Task: estimate the PBEsol result for CuCrO2 (C2/m) (+1% biaxial strain in the (001) plane, other dimensions held).
Answer: mean NN distance 1.880 Å, distance from copper to the closest atom in its first coordination shell 1.846 Å and longest center-to-vertex distance in the Cu coordination polyhedron 1.846 Å

Q: What does PBE give for B3CoNiRh5 (Cm)?
A: The a is 12.85 Å, the b lattice parameter is 7.505 Å, the lattice constant c is 4.602 Å and the angle β between the conventional lattice vectors a and c is 90.10 deg.